Computed values

At the a mean-field microkinetic model on optB88-vdW//rev-vdW-DF2 (worse than guessing on published processes) level, thermal atomic layer deposition of iridium on the Ir(111) surface from IrCp(C2H4)2 followed by HCOOH (doses: 10 Pa for 2 s then 100 Pa for 10 s, with 5 s purges) (remark: this model missed its lab check; the model has no sink for the precursor's carbon, so any that stays limits growth; no growth of Ir, with solid C favoured; that may be false, as this functional puts deposition too far uphill) shows a net Ir GPC at 100 °C of 0.00 atoms/nm², a net Ir GPC at 200 °C of 0.00 atoms/nm², a net Ir GPC at 300 °C of 0.00 atoms/nm² and a net Ir GPC at 400 °C of 0.00 atoms/nm².